DFT results

bare θ-TaN(0001), ending in Ta, surface Ta atom (bonded to H and 3 N, and to O of the adsorbate; level with the adsorbate-free surface's top heavy atom; one of 2 alike) beside reacted MeOH (split into CH3O (on Ta) and H (on Ta)), coverage 1.12 per nm² | r2SCAN ΔSCF on r2SCAN+rVV10 geometries (remark: its lab check passed, but had no case like this; the surface is metastable, as it has a lower form; other products may be lower) | core-level Ta 4f7/2 binding-energy shift (relative to the substrate's own line) -0.48 eV | initial-state part of the Ta 4f7/2 shift (relative to the substrate's own line) -0.04 eV | final-state (screening) part of the Ta 4f7/2 shift (relative to the substrate's own line) -0.44 eV